RPBE predicts that cubic CoSi2 (Fm-3m) (C1 fluorite lattice, compression ∥ [100], all other σij = 0) has a true compressive stress (at 12% compressive strain) of 28.1 GPa.